| Formula | Symmetry | Theory | Result |
|---|---|---|---|
| trigonal Na₂CaMnP₂O₈ | P-3m1 | DFT (r2SCAN) | net spin moment 0.4 μB per atom |
| SrLi6Zn4 | P-6m2 | HISS | N(E) within ~0.4 eV of EF 0.400 states/eV per atom |
| Pb2CdSnTe4 | P2/m | SevenNet-l3i5 (machine-learned potential) | arithmetic mean of the Voigt and Reuss shear moduli 19.29 GPa; aggregate Young's modulus Y (VRH) 49.79 GPa; isotropic Poisson ratio (VRH) 0.290; polycrystalline longitudinal elastic wave velocity vl 2.997 km/s; vt (polycrystal) 1.629 km/s; elastic-constant Debye temperature TD 168.7 K |
| Ag4Cl2IBr | Ama2 | PET-MAD-S 1.6 (machine-learned potential) | mean atomic volume 29 Å³ per atom |